a freestanding TiO2 thin film with (110) surfaces and 4 cation layers derived from the orthorhombic α-PbO2-type structure (Pbcn) (Miller indices referred to a 4.5 × 5.5 × 4.9 Å cell, 2 HF adsorbed per 35 Å² surface cell on each side) was studied in r²SCAN+rVV10 (remark: not checked against measurements; sensitive to the arrangement of H; the k-mesh can miss a band edge), where its electron affinity (from the bulk band edge, mean of both faces) equals 5.04 eV.
a free-standing (010) film of 6 cation layers cut from monoclinic (P21/c) Hf0.5Zr0.5O2 (Hf and Zr in alternate planes, with 1 × (3 O replaced by 2 N) on each face per 27 Å² cell) was studied in one-shot HSE06 on r²SCAN+rVV10 orbitals and geometries (remark: not checked against measurements; the k-mesh can miss a band edge), where its electron affinity (from the bulk band edge, face with the higher vacuum level) equals 1.52 eV.